| crystal | case | functional | remark | result |
|---|---|---|---|---|
| bare β-Mo2N(001) | reaction HfCl4 → HfCl3* + Cl*, supercell area 1.44 nm², p_gas = 10 Pa | transition-state theory on rev-vdW-DF2//r2SCAN+rVV10 | this method missed its lab check on sticking probabilities; its electronic state is in doubt; r2SCAN+rVV10's magnetism here may be an artefact; the product can fall back, so it assumes a further step that takes 1 s; the product is barely a minimum; the slab has a lower form | log10 of the net turnover frequency in s⁻¹ at 150 °C, neglecting competing reactions -9.3; log10 of the net turnover frequency in s⁻¹ at 250 °C, neglecting competing reactions -7.3; log10 of the net turnover frequency in s⁻¹ at 350 °C, neglecting competing reactions -6.0; log10 of the net turnover frequency in s⁻¹ at 450 °C, neglecting competing reactions -5.0 |
| amorphous SiO2 surface with an OH density of 4.1 nm⁻² | tris(methylcyclopentadienyl)yttrium adsorbed on a full inhibitor layer of (dimethylamino)trimethylsilane (bound by SiMe3(NMe2) + H* → SiC3H9* + C2H7N; 2.8 per nm²), less one molecule per cell,, supercell area 1.45 nm², p_gas = 10 Pa | transition-state theory on rev-vdW-DF2//r2SCAN+rVV10 | not checked against measurements; one patch of a glass that a learned potential made; the slab has a lower form; with estimated vibrations | lg θ_eq for molecular adsorption at 250 °C, with no reactions considered -6.9 |
| TiN(111), with a full layer of O in the places of the next N, and H on one O in three, carrying the product of Ru(chd)(CO)3 → Ru(chd)(CO)2* + CO | reaction Ru(chd)(CO)2* + H2 → RuH(CO)2(chd·H)* (and then RuC8H10O2 leaves to the gas), 0.93 nm² cell | r2SCAN+rVV10 | not checked against measurements | energy of the adsorbed products relative to the separated reactants -0.49 eV; net reaction energy with reactants and products at infinite separation 0.50 eV; reaction energy for desorption of the gaseous product 0.98 eV |
| hydroxyl-covered wurtzite ZnO(0001) (bridging OH coverage 5.6 nm⁻²) | reaction Ru(EtCp)2 → Ru(EtCp)* + EtCp* (Ru(EtCp)2 = bis(ethylcyclopentadienyl)ruthenium) at a full inhibitor layer of aniline (bound by aniline + OH* → C6H6N* + H2O; 4.9 per nm²), less one molecule per cell,, supercell area 1.44 nm², p_gas = 10 Pa | transition-state theory on r2SCAN+rVV10 | not checked against measurements; a structure isn't fully relaxed; a surface atom is drawn up, over an unknown barrier; from a constrained structure, not a true saddle; the final products' energy is unknown; the polar slab has an unscreened field; with estimated vibrations | log10 of the net turnover frequency in s⁻¹ at 150 °C, neglecting competing reactions -97.9; log10 of the net turnover frequency in s⁻¹ at 250 °C, neglecting competing reactions -79.3; log10 of the net turnover frequency in s⁻¹ at 350 °C, neglecting competing reactions -66.7 |
| bare copper(111) | reaction AlH3(NMe3) → AlH3* + NMe3* (AlH3(NMe3) = trihydrido(trimethylamine)aluminium) at a full inhibitor layer of butanethiol (bound by BuSH → C4H9S* + ½ H2; 6.1 per nm²), less one molecule per cell,, 1.48 nm² periodic slab model | r2SCAN+rVV10 | - | Bader charge on the reacting Al atom in the transition state 2.26 e; Bader charge on the reacting N atom in the transition state -1.07 e |
| amorphous HfO2 surface with an OH density of 6.7 nm⁻² | reaction O-H* + MoCl5 → O-MoCl4* + HCl at a full inhibitor layer of bis(dimethylamino)dimethylsilane (bound by SiMe2(NMe2)2 + H* → SiC4H12N* + C2H7N; 1.7 per nm²), less one molecule per cell,, supercell area 1.19 nm², p_gas = 10 Pa | transition-state theory on optB88-vdW//r2SCAN+rVV10 | not checked against measurements; an unconfirmed saddle; its electronic state is in doubt; one patch of a glass that a learned potential made; with estimated vibrations | log10 of the net turnover frequency in s⁻¹ at 250 °C, neglecting competing reactions 4.1; log10 of the net turnover frequency in s⁻¹ at 400 °C, neglecting competing reactions 4.1; log10 of the net turnover frequency in s⁻¹ at 550 °C, neglecting competing reactions 4.0 |
| a-MoO3 with 4.1 OH/nm² (Mo native oxide model) | reaction MoCl5 → MoCl4* + Cl* at a full inhibitor layer of (dimethylamino)trimethylsilane (bound by SiMe3(NMe2) + H* → SiC3H9* + C2H7N; 2.7 per nm²), less one molecule per cell,, 1.46 nm² periodic slab model | HSE06-D3(BJ)//r2SCAN+rVV10 | not checked against measurements; a structure isn't fully relaxed; a surface atom is drawn up, over an unknown barrier; from a constrained structure, not a true saddle; one patch of a glass that a learned potential made | E_TS relative to the separated reactants -0.07 eV; ΔE‡ (from the adsorbed state) 1.19 eV; transition-state energy difference between the inhibited and uninhibited surfaces (inhibited − uninhibited, each at its best site) 0.36 eV |
| bare Pt(111) | reaction HfCl4 → HfCl3* + Cl* at a full inhibitor layer of pyridine (bound by pyridine → C5H4N* + ½ H2; 4.2 per nm²), less one molecule per cell,, 1.67 nm² cell, gas at 10 Pa | transition-state theory on optB88-vdW//r2SCAN+rVV10 | not checked against measurements; from a constrained structure, not a true saddle; the inhibitors move aside, over an unknown barrier; the product can fall back, so it assumes a further step that takes 1 s; the top may be a constrained point on the way into the layer; with estimated vibrations | log10 of the net turnover frequency in s⁻¹ at 150 °C, neglecting competing reactions 0.2; log10 of the net turnover frequency in s⁻¹ at 250 °C, neglecting competing reactions -2.2; log10 of the net turnover frequency in s⁻¹ at 350 °C, neglecting competing reactions -3.8 |
| clean c-TaN(100), distorted | reaction RuCpEt(CO)2 → RuC9H10O2* (in which its C bonds to the surface's N; RuCpEt(CO)2 = dicarbonyl(cyclopentadienyl)(ethyl)ruthenium), 1.54 nm² periodic slab model | RPBE//r2SCAN+rVV10 | r2SCAN+rVV10 missed its lab check on barriers; a structure isn't fully relaxed; its electronic state is in doubt; the ideal slab's distortion is peculiar to this cell | ΔE‡ (from the adsorbed state) 1.27 eV; E_TS relative to the separated reactants 0.73 eV |
| bare tungsten(110) | reaction SiH2(NEt2)2 → SiH(NEt2)2* + H* (SiH2(NEt2)2 = bis(diethylamino)silane) at a full inhibitor layer of aniline (bound by aniline → C6H6N* + ½ H2; 2.7 per nm²), less one molecule per cell,, supercell area 1.48 nm², p_gas = 10 Pa | transition-state theory on r2SCAN+rVV10 | not checked against measurements; an unconfirmed saddle; with estimated vibrations | Arrhenius parameter E_a for the rate constant from the adsorbed state at 250 °C 0.01 eV; log10 of the prefactor of the reaction from the adsorbed state in s⁻¹ at 250 °C 13.1; log10(k/s⁻¹) from the adsorbed state at 250 °C 12.9; log10 of the reverse rate constant in s⁻¹ at 250 °C 12.6; decadic logarithm of the reaction probability per incident molecule at 250 °C 0.0 |
| bare ruthenium(0001) | reaction [C5H6O2]H* + Ru(acac)2(CO)2 → [C5H6O2]Ru(acac)(CO)2* + Hacac (Ru(acac)2(CO)2 = bis(acetylacetonato)dicarbonylruthenium) at a full inhibitor layer of acetylacetone (enol) (bound by Hacac → C5H7O2* + ½ H2; 2.5 per nm²), supercell area 1.57 nm², p_gas = 10 Pa | transition-state theory on optB88-vdW//r2SCAN+rVV10 | not checked against measurements; an unconfirmed saddle; with estimated vibrations | Arrhenius parameter E_a for the rate constant from the adsorbed state at 250 °C 2.04 eV; log10(k/s⁻¹) from the adsorbed state at 250 °C -6.6; log10 of the reverse rate constant in s⁻¹ at 250 °C 5.9; decadic logarithm of the reaction probability per incident molecule at 250 °C -17.1 |
| O-precovered Mo(110) (θ = 0.5 ML, threefold hollows, 2×1 structure) | bis(ethylcyclopentadienyl)ruthenium adsorbed on a full inhibitor layer of butanethiol (bound by BuSH → C4H9S* + ½ H2; 5.0 per nm²), less one molecule per cell,, 1.82 nm² periodic slab model | transition-state theory on r2SCAN+rVV10 | not checked against measurements; a better pose may have been missed; the reference layer relaxed to a lower form; with estimated vibrations | log10 of the rate constant for non-dissociative desorption in s⁻¹ at 150 °C 11.9 |